crystal; symmetry; system; functional; remark; isotropic ⁶⁹Ga hyperfine coupling a [MHz]; axial ⁶⁹Ga hyperfine coupling b (A∥ = a + 2b) [MHz]
gallium nitride; -; (Ca(Ga) + Li(Ga)) complex, charge -2, spin 1/2, about Cs symmetry, nucleus: Ga with 4 N at 1.92 to 1.96 Å, 4.65 Å from the atom with the most spin, mean of 2 alike; HSE; the isotropic part lacks core polarization; 2.34; 1.70
β-Ga2O3; C2/m; Be on Ga's site next to Ca on Ga's site, charge -1, spin 1/2, on the Ga site with 4 O at a mean 1.84 Å and the Ga site with 6 O at a mean 2.00 Å, about C1 symmetry, nucleus: Ga with 6 O at 1.92 to 2.06 Å, 2.06 Å from the atom with the most spin; DD-PBE0 on HSE06 geometries; the isotropic part lacks core polarization; -47.6; 0.43